With HISS, we obtain for O_i in a melt-quenched a-InGaZnO4 model, dT/dt = -3 K/ps during the quench (at a site where it rests at charge 0 as a peroxide ion, with O bonded to Ga at 1.98 Å, In at 2.39 Å, In at 2.48 Å, and O bonded to Zn at 2.09 Å, Zn at 2.12 Å, Ga at 2.13 Å) (remark: a learned potential made the glass; not checked against measurements, and a related check on crystals missed; a single hole may be bound too weakly; one site in one model; includes a lasting rearrangement of the glass) an effective correlation energy U of -1.07 eV.